DFT results

| Compound | Space group | System | Theory | Result |
|---|---|---|---|---|
| Tl2HCl | P4/mmm, No. 123 | - | DFT (LDA) | wavenumber of the lowest-lying optical phonon at the Brillouin zone centre (negative if imaginary) -459.8 cm⁻¹ |
| Nb4Zn3 | P6/mmm | - | PET-OMAD-S (machine-learned potential) | arithmetic mean of the Voigt and Reuss shear moduli 80.26 GPa; Young's modulus (Voigt–Reuss–Hill average) 204.8 GPa; elastic stiffness coefficient c11 250.6 GPa; elastic stiffness coefficient c12 112.2 GPa; elastic stiffness coefficient c13 85.85 GPa; elastic stiffness coefficient c33 301.0 GPa |
| Sn5SSe3Te | I4mm, No. 107 | under 1 GPa pressure | GAM | theoretical lowest direct bandgap 0.507 eV |
| Y2Sc2BiTe3 | Cmmm, No. 65 | - | vdW-DF-cx | N(E) within ~0.2 eV of E_F 0.586 states/eV per atom |